DFT results

compound, symmetry, case, method, remark, result
GaN, -, "Cd_Ga, charge -1, atom: N with 3 Ga at 1.89 to 1.90 Å and 1 Cd at 2.18 Å, 2.2 Å from the defect", PBEsol ΔSCF on r2SCAN geometries, such values missed their lab check, binding-energy shift of the N 1s photoemission peak from its position in the defect-free material -0.97 eV
W(001)/Hf₀.₅Zr₀.₅O₂ (orthorhombic)/W(001) + 6.0 O/nm², -, "W atom (bonded to 1 O at 1.95 Å, 1 N at 2.08 Å and 6 W at 2.72 to 3.32 Å; bonded to the added N; in the electrode's outer plane that the polarization points away from) at N on O's site (1.3 Å outside the electrode's outer plane that the polarization points away from) in a stack", LAK ΔSCF on r2SCAN geometries, "atoms' shifts narrowly missed their lab check; one small model of the interface; the stack has a lower, rebuilt form", "W 4f7/2 core-electron binding energy (CEBE) from the Fermi level, with one-line calibration to experiment 31.42 eV; W 4f BE shift vs. the mean BE inside the defect-free electrode 0.39 eV"
monoclinic ZrO2, P21/c, "La on Zr's site next to Y on Zr's site, charge 0", r2SCAN, "such values missed their lab check, which had only other elements", "ΔE_B(Zr 3d) w.r.t. perfect bulk (initial-state approx., 1 atom, 3.0 Å from defect center) -0.10 eV; ΔE_B(Zr 3d) w.r.t. perfect bulk (initial-state approx., 1 atom, 4.7 Å from defect center) 0.25 eV"
rhombohedral LaAlO₃, R3̄c, N_O, DD-RSH-CAM, this method missed its lab check on levels, "PL FWHM (300 K, electron capture, initial charge 0) 0.69 eV"
Pca2₁ ZrO₂ with Sr on 6.25% and Nb on 12.5% of the cation sites, -, "stress-free, one Zr₂₆Nb₄Sr₂O₆₄ SQS, monodomain, 1 = long axis, 3 = polarization direction with fluorite as the nonpolar reference", r2SCAN+rVV10, not checked against measurements, stiffness tensor element c11 305 GPa; stiffness tensor element c22 352 GPa; stiffness tensor element c33 367 GPa; stiffness tensor element c23 124 GPa; stiffness tensor element c13 98 GPa; stiffness tensor element c12 118 GPa
SrF₂ (111), -, "reaction Sr(CF3COO)* + F* + CF3COOH(g) → Sr(CF3COO)2* + HF(g) at a top Sr atom (originally bonded to 7 F), simulation cell with a 1.29 nm² cross-section parallel to the surface", ωB97M-V//r2SCAN+rVV10, not checked against measurements, reaction energy ΔE for taking up the ligand -0.20 eV
beta-Ga₂O₃, C2/m, "Fe_Ga-Cl_O associate, charge +1, spin 5/2, on the O site with 3 Ga at a mean 1.91 Å and the Ga site with 6 O at a mean 2.00 Å, about C1 symmetry, nucleus: Ga with 4 O at 1.83 to 1.86 Å, 3.38 Å from the atom with the most spin", DD-PBE0 on HSE06 geometries, the isotropic part lacks core polarization, "⁶⁹Ga isotropic hyperfine coupling 6.21 MHz; b(⁶⁹Ga) (axial hf term, A∥ = a + 2b) 0.83 MHz"
nonpolar o-phase (Pbcn) HfO₂ (011) film with 3 layers of metal ions and vacuum on both sides, -, "indices defined for lattice constants 4.9, 5.7, 5.2 Å, nothing adsorbed", LDA on r2SCAN+rVV10 geometries, not checked against measurements; it may have no barrier to the lower form; only metastable, surface formation energy (mean of both faces) 2.06 J/m²; relative energy with the bulk monoclinic (P21/c) phase set to zero 1809.7 meV per cation; unsigned vacuum potential jump ΔV_vac between opposite faces 0.14 eV